When a neutral Pt vacancy (site 4 of 4) in Nb2Pt9Au (P4/mmm) (24-atom cell, from the pure elements) is calculated with DFT-PBEsol, the formation energy is 1.66 eV.
We ran hybrid DFT (HSE06) on V_Cu⁰ (site 5 of 5) in SrMgCu₁₀ (Pmmm, No. 47) (24-atom cell, chemical potentials of the pure elements) (remark: doubtful: it includes the strain energy of another functional's geometry) and found that its formation energy is 0.90 eV.
We ran r²SCAN+D3(BJ) on a neutral S vacancy (next to 1 V and 2 W) in NbWV2S8 (Pmm2) (24-atom cell, from the pure elements) (remark: doubtful: it includes the strain energy of another functional's geometry) and found that its formation energy is 3.40 eV.
When a neutral In vacancy (site 3 of 5) in In5GaSe4S2 (P3m1) (36-atom cell, from the pure elements) is calculated with PET-OMAD-S+D3(BJ) (machine-learned potential), the formation energy is 2.18 eV.
We ran DFT (r2SCAN) on V_Cl⁰ (site 1 of 2) in Na₂LiScCl₆ (R3, No. 146) (40-atom cell, chemical potentials of the pure elements) and found that its formation energy is 4.43 eV.
We ran PET-OMat-S (machine-learned potential) on a neutral Pt-on-Mg antisite in MgPt3 (Pm-3m) (32-atom cell, Pt-rich) and found that its formation energy is -0.19 eV.
When Ti_Nb⁰ (next to 4 Nb and 10 Ti) in Ti₅Nb₅Mo₂ (C2/m, No. 12) (36-atom cell, chemical potentials of the pure elements) is calculated with r²SCAN+D3(BJ)-ATM, the formation energy is 0.12 eV.
We ran DFT-PBEsol on a neutral Ge vacancy (next to 2 C) in Ge2C (P21) (24-atom cell, Ge-rich) and found that its formation energy is 1.24 eV.